Computed values

- wurtzite aluminum nitride, Si–vacancy defect pair (Si_Al–V_Al), global-minimum configuration found for each charge state: HSE06 (remark: not checked against measurements) Fermi level above EV at which the stable charge state changes between -1 and -2, for a hydrostatic volume change of -1.5% 2.484 eV, Fermi level above EV at which the stable charge state changes between -1 and -2, for a hydrostatic volume change of +1.5% 2.452 eV, Fermi level above EV at which the stable charge state changes between -1 and -2, with -2% biaxial strain in the (001) plane 2.777 eV, Fermi level above EV at which the stable charge state changes between -1 and -2, with +2% biaxial strain in the (001) plane 2.155 eV, (-1/-2) charge transition level above the VBM at -1% strain under uniaxial stress along [100], most favorable defect orientation 2.544 eV, (-1/-2) charge transition level above the VBM at +1% strain under uniaxial stress along [100], most favorable defect orientation 2.409 eV
- hydroxyl-covered monoclinic ZrO₂(1̄11) with a bridging OH density of 4.5 × 10¹⁴ cm⁻², F atom (bonded to Zr of the surface; one of 2 alike) of reacted XeF2 (split into Xe (with no bond to the surface) and 2 × F (on Zr)), surface concentration Γ = 0.75 nm⁻²: HSE06 ΔSCF on r2SCAN+rVV10 geometries (remark: its lab check passed, but had no case like this; other products may be lower) BE(F 1s) relative to E_vac of the surface prior to adsorption (single-line experimental calibration) 688.15 eV
- (101)-oriented α-cristobalite SiO₂ with surface fluorine at an areal density of 4.9 × 10¹⁴ cm⁻², recoil ejection of O from the surface, O recoil perpendicular to and away from the surface, site 1.42 Å below the outermost atom, 2 O–Si surface bonds, cell area 1.63 nm², 0 K: r2SCAN (remark: not checked against measurements) ΔE for removal of neutral O to infinity (all atoms frozen) 9.50 eV
- InGaZnO4 (R3m) with Sb on 11.1% of the Ga sites (1.4×10²¹ cm⁻³), crystal with Ga and Zn in separate layers, periodic array of neutral dopants, at the undoped r2SCAN lattice, site symmetry m: r2SCAN (remark: not checked against measurements; the cell's shape limits the site symmetry) interatomic distance from Sb averaged over its first nearest neighbors (1NN) 2.116 Å, shortest nearest-neighbour bond length at the antimony atom 2.093 Å, longest bond distance from Sb to its first coordination shell 2.158 Å, Sb off-center displacement 0.05 Å, average first-shell distance around the replaced atom in the undoped lattice 1.932 Å
- IrGe (Pnma), r2SCAN structure, axes b < a < c: r2SCAN + Boltzmann transport with a constant mean free path (remark: this method missed its lab check; so anisotropic that a polycrystal's value can lie far from the mean) ordinary Hall effect (OHE) coefficient in a weak a-axis magnetic field at 295 K (negative for electrons) 1.36 ×10⁻¹⁰ m³/C, 295 K ordinary Hall coeff. (low field, B along b, − for electrons, + for holes) 1.13 ×10⁻¹⁰ m³/C, low-field ordinary Hall coefficient RH at 295 K for B ∥ c 2.15 ×10⁻¹⁰ m³/C, low-field ordinary Hall constant at 295 K, averaged over field directions (positive if hole-like) 1.55 ×10⁻¹⁰ m³/C
- NH₂(ads) → NH(ads) + H(ads) on Si-terminated tetragonal WSi₂(112): harmonic transition-state theory on optB88-vdW//rev-vdW-DF2 (remark: the same calculation in rev-vdW-DF2 missed its lab check on barriers; the surface itself rearranges) log10 k_fwd (s⁻¹) at 200 °C -4.9, log10 k_fwd (s⁻¹) at 300 °C -2.0, log10 k_fwd (s⁻¹) at 400 °C 0.1, log10 of the backward rate constant in site⁻¹ s⁻¹ at 300 °C and unit coverages -2.5
- bare α-Al2O3(0001), N atom (bonded to 3 Si, and to Al of the surface) of intact adsorbed trisilylamine, coverage 0.73 per nm²: PBEsol ΔSCF on r2SCAN+rVV10 geometries (remark: not checked against measurements; at best metastable, as a reacted form is lower) N 1s core-level shift with respect to N bound to 3 Si atoms in gaseous SiH₃(NSi₂H₆) -0.76 eV
- Si nitride Si-N bond cleavage by HF₂⁻ (Si(NH₂)₃-NHSiH₃ cluster, aqueous phase), microsolvated by 3 extra waters, 1 mol/L etchant, associative route: ωB97M-V/SMD//B3LYP-D4 (remark: this method missed its lab check) TS4 Gibbs energy ΔG referenced to the separate reactants at 25 °C (Si–N bond rupture) 12.2 kJ/mol, ΔG of the product complex vs. separated reactants (25 °C) -29.1 kJ/mol
- Ru (0001), bare, reaction Ta(NMe2)5 → Ta(NMe2)4* + NMe2* (Ta(NMe2)5 = pentakis(dimethylamido)tantalum) at a full inhibitor layer of acetylacetone (enol) (bound by Hacac → C5H7O2* + ½ H2; 2.5 per nm²), less one molecule per cell,, supercell area of 1.57 nm²: r2SCAN+rVV10 length of the reacting Ta–N bond in the transition-state structure 3.14 Å, length of the reacting N–Ru bond in the transition-state structure 2.38 Å
- the gas-phase ligand exchange Ir(acac)(CO)2 + Al(CH3)3 → Ir(CH3)(CO)2 + Al(acac)(CH3)2, acac: acetylacetonate: r2SCAN-D4//ωB97X-D3(BJ) (remark: not checked against measurements) reaction enthalpy ΔHr (298 K) -26.4 kJ/mol
- amorphous 3:1:2 indium-gallium-zinc oxide, hydroxyl's O at interstitial H (charge -1; with two electrons trapped on metals): HSE06 ΔSCF on r2SCAN geometries (remark: a learned potential made the glass; most sites may ionize in a larger cell; some sites aren't minima in HSE06; some sites include a lasting rearrangement of the glass; most sites are probably less stable than at charge +1) O 1s binding energy shift scatter (1σ, 20 sites) 0.52 eV
- Si-O hydrolysis aided by F⁻ (aqueous, SiO₂ modeled as the cluster Si(OH)₂F-OSi(OH)₃), microsolvated by 3 extra waters, 1 mol/L etchant, associative route: PBE0-D3(BJ)/SMD//B3LYP-D4 (remark: this method missed its lab check; the change with temperature is unreliable) log10 of the reaction rate per bond in 1/s from the Eyring equation at 80 °C with 1 M etchant 2.9
- Ta in place of one Ni atom 0.7 Å below the Ni-terminated δ-Ni2Si(100) surface, axes b < a < c: RPBE on rescaled rev-vdW-DF2 geometries (remark: the same calculation in rev-vdW-DF2 missed its lab check on pure metals; a host atom moved far off its site; reference state: a whole plane shifted sideways, so it may depend on the slab's size) segregation energy E_seg with respect to the same type of site at a depth of 3.8 Å (negative if this site is favoured) 0.10 eV
- α-AlF3(01-12) with one added AlF3 unit, reaction Al* + 3 F* + pyridine(g) → AlF3(py)(g) (py = pyridine) at the added Al atom (originally bonded to 5 F), 1.92 nm² cell: ωB97M-V//r2SCAN+rVV10 (remark: not checked against measurements) overall ΔE per removed atom 1.39 eV
- a-InGaZnO₄ (cooling rate 3 K/ps), O atom (bonded to 3 Ga and 1 Zn; 3.21 Å from the defect) at an O vacancy (charge 0; the missing O was bonded to 1 Ga and 3 Zn; nearest metals Ga at 1.6 Å, Zn at 1.8 Å, Zn at 1.8 Å, Zn at 3.1 Å and Ga at 3.4 Å): HSE06 on r2SCAN geometries (remark: such values missed their lab check; a learned potential made the glass) oxygen-17 quadrupolar coupling C_Q -3.88 MHz
- Al(CH₃)₂Br adsorbed on the Mo(111) surface: rev-vdW-DF2 ZPE change on adsorption -0.02 eV, Bader charge on the adsorbate (net) -0.34 e, adsorbate-induced work function change, one adsorbate per 1.2 nm² -0.22 eV, harmonic ν_max of the adsorbate 2985 cm^-1
- O3 adsorbed on hydroxylated bixbyite In2O3(111), with 3.4 bridging OH per nm², coverage 0.56 per nm², intact: rev-vdW-DF2//r2SCAN+rVV10 (remark: not checked against measurements) ΔE_ads (negative means binding) -0.67 eV
- Ru(0001) / 7-atomic-plane TaN(111) (rock salt, N termination) / Ru(0001), with hcp Ru, layers given from bottom to top, coincidence supercell of 4:3:4 surface cells, strain ≤ 0.3%, close-packed directions rotated by 30° then 30° from one crystal to the next: LAK + Landauer transport (remark: the same calculation in r2SCAN missed its lab check on sharp joins of pure metals; an idealized interface) resistance–area product (RA) 3.68 fΩ m², average probability of electron reflection 86.0 %, specific Landauer conductance (per unit area) 0.2337 ×10¹⁵ S/m²
- clean Si-Co-Si trilayer-terminated CoSi₂(111), O atom (bonded to S) of intact adsorbed SOCl2, surface concentration Γ = 0.91 nm⁻²: r2SCAN+rVV10 (remark: at best metastable, as a reacted form is lower) d_O-S 1.44 Å, height above the topmost non-hydrogen atom of the adsorbate-free surface 2.5 Å
- homogeneous gas reaction in which Ni(PF₃)₃ oxidatively adds HCl to afford NiHCl(PF₃)₃: PW6B95-D3(BJ)//ωB97X-D3(BJ) (remark: the same calculation in ωB97M-V missed its lab check on transition metals' reaction enthalpies; the path may end in a higher isomer of the product) reaction enthalpy ΔHr (298 K) -25.6 kJ/mol
- amorphous HfF₄, reaction HfH2* + F* + SiH4(g) → HfH3* + SiH3F(g) at a top Hf atom (originally bonded to 6 F), cell area 1.39 nm²: HSE06-D3(BJ)//r2SCAN+rVV10 (remark: not checked against measurements; includes a rearrangement of the surface; one site of one small amorphous model) ligand uptake energy (negative = exothermic) 0.67 eV
- Pca2_1 ZrO₂:Ca with 3.12% Ca on the cation sublattice and 1.56% compensating plus 1.56% uncompensated V_O on the O sublattice, zero stress, single Zr₃₁CaO₆₂ SQS cell, homogeneous polarization switching with polar and spacer layers interchanged: HSE06 on r2SCAN+rVV10 geometries theoretical energy gap (at the transition state) 2.10 eV
- C₂H₆ adsorbed on hydroxylated wurtzite ZnO(101̄0), with 3.0 terminal OH, 3.0 bridging OH and 3.0 H₂O per nm², 0.75 intact molecules per nm²: HSE06-D3//r2SCAN+rVV10 (remark: not checked against measurements) ΔE_ads (negative means binding) -0.26 eV
- baddeleyite-type hafnia, Mg–Cu defect pair (Mg_Hf–Cuᵢ), global-minimum configuration found for each charge state: r2SCAN (remark: the supercell may bias an open shell's anisotropy; not checked against measurements) rate of change of formation energy with (001) in-plane biaxial tensile strain at charge 0 -70 meV/%, slope of defect formation energy vs. axial tensile strain, uniaxial stress in the [100] direction, q = 0 -69 meV/%